Simulation summary

Formula & System & Theory & Remark & Base-10 logarithm of the forward reaction rate constant in s⁻¹ at 200 °C & Base-10 logarithm of the forward reaction rate constant in s⁻¹ at 300 °C & Base-10 logarithm of the forward reaction rate constant in s⁻¹ at 400 °C & log10 of the reverse rate coefficient in s⁻¹ per surface site at 300 °C, for unit coverages of the reacting species & log10 of the unblocked reaction probability per gas-surface encounter at 300 °C (no blocking by the layer) \\
\hline
the reaction NH3* → NH2* + H* on Al/Co-terminated CoAl(110) precovered with 6.6 Al(CH3) per nm² & 0.91 nm² cell & harmonic transition-state theory on rev-vdW-DF2 & this method missed its lab check on clean surfaces' barriers; the layer rearranges into a higher form than its reference, and a lower one may exist & 2.2 & 4.0 & 5.3 & 3.0 & -9.6 \\